| crystal | system | method | product-state bond length of the newly formed As–Si bond [Å] | product-state bond length of the newly formed H–Si bond [Å] |
|---|---|---|---|---|
| Si(001)-(2×1):H surface with SB steps of the rebonded type, bare only at the reaction site | reaction AsH2C(CH3)3(g) → AsHC(CH3)3* + H* (dissociative adsorption) at two neighbouring rebonded atoms at a step's foot (bare Si and bare Si), 4.73 nm² surface cell | r2SCAN+rVV10 | 2.37 | 1.49 |